Computed values

WTeO6 (P312, No. 149); DFT (r2SCAN); mass per unit volume 7.51 g/cm^3; decomposition energy (negative if stable) 72 meV per atom; E_coh 4.96 eV/atom